With PBE0, we obtain for Al at the Si position complexed with Ti at the Si position in beta-silicon nitride a binding energy (Al_Si⁰ + Ti_Si⁰ -> (Al_Si–Ti_Si)⁰, positive means attraction) of -0.03 eV, a binding energy (Al_Si⁻¹ + Ti_Si⁰ -> (Al_Si–Ti_Si)⁻¹, positive means attraction) of 0.02 eV and a binding energy (Al_Si⁻¹ + Ti_Si⁻¹ -> (Al_Si–Ti_Si)⁻², positive means attraction) of -0.69 eV. Calculations on B at the C position complexed with F at the C position in 4H-silicon carbide with r2SCAN meta-GGA yield a binding energy (B_C⁻¹ + F_C⁺³ -> (B_C–F_C)⁺², positive means attraction) of 1.59 eV and a binding energy (B_C⁻¹ + F_C⁺¹ -> (B_C–F_C)⁰, positive means attraction) of 0.88 eV. Calculations on F at the O position complexed with Si at the Hf position in ordered Hf0.5Zr0.5O2 (#7) (alloy with ordered site occupancy) with r2SCAN meta-GGA yield a binding energy (F_O⁺¹ + Si_Hf⁰ -> (F_O–Si_Hf)⁺¹, positive means attraction) of 0.71 eV. With HSE06 hybrid DFT, we obtain for B at the Ga position complexed with Be at the Ga position in ZB gallium arsenide a binding energy (Fermi energy at the valence band edge, positive means attraction) of -0.05 eV, a binding energy (Fermi energy at mid-gap, positive means attraction) of -0.05 eV, a binding energy (Fermi energy at the conduction band edge, positive means attraction) of -0.05 eV and a binding energy (neutral pair from neutral constituents, positive means attraction) of -0.05 eV.